DD-PBE0 on HSE06 geometries predicts that an Ag-for-Hf substitution in m-HfO2 (charge 0, spin 1/2, about C1 symmetry, nucleus: O with 3 Hf at 2.07 to 2.15 Å, 2.68 Å from the atom with the most spin) has an isotropic ¹⁷O HFCC of -3.93 MHz, a ¹⁷O anisotropic hfi parameter (A∥ − a)/2 of -4.44 MHz, a ¹⁷O NQCC of 1.09 MHz and a site spin magnetisation (Voronoi-cell integration) of 0.024 electrons.
DD-PBE0 on HSE06 geometries gives the Y–Mg complex (Y_Al–Mg_Al) in α-Al2O3 (charge +1, spin 1, about C1 symmetry, nucleus: O with 3 Al at 1.88 to 2.13 Å, with the most spin) an isotropic ¹⁷O HFCC of -28.6 MHz, a ¹⁷O anisotropic hfi parameter (A∥ − a)/2 of -60.4 MHz, a ¹⁷O NQCC of -13.2 MHz and a site spin magnetisation (Voronoi-cell integration) of 0.783 electrons.
r²SCAN on HSE06 geometries gives a Fe-for-Zr substitution in monoclinic O2Zr (charge -2, spin 2, about C1 symmetry, nucleus: O with 3 Zr at 2.09 to 2.21 Å and 1 Fe at 2.29 Å, 2.29 Å from the atom with the most spin) (remark: in a test radical the isotropic part was over 25% off the all-electron value) an isotropic ¹⁷O HFCC of -7.69 MHz and a ¹⁷O anisotropic hfi parameter (A∥ − a)/2 of -1.86 MHz.
HSE06 hybrid DFT gives Si on Hf's site next to interstitial O in HfZrO4 in Pc (polar orthorhombic phase, Hf and Zr in alternate (001) planes, charge +1, spin 1/2, about C1 symmetry, nucleus: O with 1 O at 1.31 Å and 1 Si at 1.83 Å, part of the defect and with the most spin) (remark: this charge is never the stable one) an isotropic ¹⁷O HFCC of -53.0 MHz, a ¹⁷O anisotropic hfi parameter (A∥ − a)/2 of -101 MHz, a ¹⁷O NQCC of 12.9 MHz, an EFG asymmetry (Vxx − Vyy)/Vzz of 0.88, a site spin magnetisation (Voronoi-cell integration) of 0.563 electrons and a l = 0 projected spin population in the atom's PAW sphere of 0.010 electrons.
PBEsol on HSE06 geometries predicts that the Ga–Ca complex (Ga_i–Ca_Ga) in monoclinic Ga2O3 (charge +1, spin 1/2, on the Ga site with 6 O at a mean 2.00 Å, about C1 symmetry, nucleus: O with 4 Ga at 1.89 to 2.11 Å, 1.89 Å from the atom with the most spin) (remark: this charge is never the stable one) has an isotropic ¹⁷O HFCC of -72.7 MHz, a ¹⁷O anisotropic hfi parameter (A∥ − a)/2 of -8.45 MHz, a ¹⁷O NQCC of 1.96 MHz and a site spin magnetisation (Voronoi-cell integration) of 0.060 electrons.
r²SCAN on HSE06 geometries gives B on Mg's site next to B on Mg's site in MgO in Fm-3m (charge +1, spin 1/2, about C2 symmetry, nucleus: O with 1 B at 1.49 Å and 5 Mg at 2.10 to 2.41 Å, 1.49 Å from the atom with the most spin, mean of 2 alike) (remark: this charge is never the stable one; in a test radical the isotropic part was over 25% off the all-electron value) an isotropic ¹⁷O HFCC of -29.0 MHz and a ¹⁷O anisotropic hfi parameter (A∥ − a)/2 of -10.8 MHz.